Calculated properties

Pbcn Hf0.5Zr0.5O2, clamped to the polar phase's (111) plane at +3% biaxial strain, in its own lowest orientation, one quasi-random Hf16Zr16O64 cell | HSE06 on r²SCAN+rVV10 geometries (remark: not checked against measurements) | highest filled level relative to the polar Pca21 film's (aligned at the anions) -0.27 eV | lowest empty level relative to the polar Pca21 film's (aligned at the anions) 0.17 eV
tetragonal (P42/nmc) HfO2 doped with 6.25 at.% Si (cation basis), clamped to the polar phase's (111) plane at 0% biaxial strain, in its own lowest orientation, one quasi-random Hf30Si2O64 cell | HSE06 on r²SCAN+rVV10 geometries (remark: not checked against measurements; the tetragonal cell is distorted, and is tetragonal only on average) | highest filled level relative to the polar Pca21 film's (aligned at the anions) -0.13 eV | lowest empty level relative to the polar Pca21 film's (aligned at the anions) 0.06 eV